First-principles data

Mo2W3V3 (010) surface [Immm], 4.4 Å slab / PET-OMat-S (machine-learned potential) / E_surf: 2.81 J m-2
Ta2Mo5 [R-3m], (10-11) surface, 11.4 Å film / EAM (force field) / E_surf: 2.77 J m-2
NiTiGe half-Heusler (110) surface, 7.9 Å slab / r2SCAN+rVV10 / E_surf: 2.64 J m-2
K5H3F2 (010) surface [C2/m], 5.8 Å slab / MS1 (remark: doubtful: it includes the strain energy of another functional's geometry) / E_surf: 0.37 J m-2
Bi2MnMgS4Cl2 (010) surface [C2/m], 3.8 Å slab / PET-OMat-S (machine-learned potential) (remark: not the ground state) / E_surf: 0.21 J m-2
double perovskite WNiCa2O6 (010) surface, 11.0 Å slab / DFT (PBEsol) / E_surf: 1.34 J m-2
Ba4Rh2AuZn [P-6m2], (11-20) surface, 6.8 Å film / r2SCAN meta-GGA / E_surf: 0.56 J m-2
Al2InP2Sb (100) surface [I-4m2], 8.2 Å slab / PET-OMAD-S (machine-learned potential) / E_surf: 0.70 J m-2
Pt4Ni [I4/m], (110) surface, 4.3 Å film / r2SCAN meta-GGA / E_surf: 2.27 J m-2
Hf2Ru6C [Fm-3m], (111) surface, 18.3 Å film / PET-OMat-S (machine-learned potential) / E_surf: 2.22 J m-2
Pt2Co (001) surface [I41/amd], 17.2 Å slab / DFT (PBEsol) / E_surf: 2.78 J m-2
ScYN2 (10-10) surface [R-3m], 3.8 Å slab / HSE12 (remark: doubtful: it includes the strain energy of another functional's geometry) / E_surf: 2.02 J m-2
In2PSb (001) surface [P21/m], 10.8 Å slab / r2SCAN meta-GGA / E_surf: 0.22 J m-2
ZnPtSr2 (100) surface [P21/m], 5.8 Å slab / DFT (PBEsol) / E_surf: 0.56 J m-2
Ga2In2Mg (100) surface [P4/mbm], 10.8 Å slab / BEEF-vdW (remark: doubtful: it includes the strain energy of another functional's geometry) / E_surf: 0.48 J m-2
Y2OS2 (001) surface [P21/c], 10.1 Å slab / DFT (PBEsol) / E_surf: 0.87 J m-2
Fr2Zn2Te3 [C2/m], (010) surface, 4.5 Å film / r2SCAN+D3(BJ) (remark: doubtful: the cells may differ in a second way, such as a distortion that only some of them made, so their differences needn't come from the stated change) / E_surf: 0.22 J m-2
beta-Nb2C (11-20) surface [P-31m], 8.1 Å slab / GAM (remark: doubtful: it includes the strain energy of another functional's geometry) / E_surf: 3.28 J m-2
FeB2 [P63/mmc], (10-10) surface, 9.6 Å film / DFT (PBEsol) / E_surf: 2.66 J m-2
Co2Rh (100) surface [P4/nmm], 5.2 Å slab / optPBE-vdW (remark: doubtful: it includes the strain energy of another functional's geometry) / E_surf: 2.39 J m-2
Pb2SnS3 [Pmmn], (010) surface, 6.2 Å film / r2SCAN meta-GGA / E_surf: 0.47 J m-2
IrZrScMg (110) surface [F-43m], 4.7 Å slab / r2SCAN meta-GGA / E_surf: 1.27 J m-2
SnTa5 (010) surface [Cmmm], 20.5 Å slab / MS-B86bl (remark: doubtful: it includes the strain energy of another functional's geometry) / E_surf: 3.06 J m-2
CoHfGe (001) surface [Pnma], 3.6 Å slab / DFT (PBEsol) / E_surf: 2.38 J m-2
Mg4PtCu [I422], (100) surface, 9.6 Å film / r2SCAN+D3(BJ)-ATM / E_surf: 1.41 J m-2
WVNbTa (110) surface [F-43m], 9.0 Å slab / HSE06 hybrid DFT (remark: doubtful: it includes the strain energy of another functional's geometry) / E_surf: 2.73 J m-2
AlGaIn2Te4 (100) surface [I-42m], 12.4 Å slab / DFT (PBEsol) / E_surf: 0.21 J m-2
SnAg3 (0001) surface [P63/mmc], 4.7 Å slab / r2SCAN meta-GGA / E_surf: 0.71 J m-2
Rb2LiRhBr6 [P-3m1], (10-10) surface, 6.3 Å film / r2SCAN+rVV10 / E_surf: 0.19 J m-2
YLi2RbCl6 (11-20) surface [R-3], 13.0 Å slab / rev-vdW-DF2 (remark: doubtful: it includes the strain energy of another functional's geometry) / E_surf: 0.31 J m-2
La3ZnIn2 [P4/mmm], (110) surface, 8.0 Å film / HSE03+SOC (remark: doubtful: it includes the strain energy of another functional's geometry) / E_surf: 0.85 J m-2
CuRh8 (110) surface [I4/mmm], 11.3 Å slab / optB86b-vdW (remark: doubtful: it includes the strain energy of another functional's geometry) / E_surf: 2.77 J m-2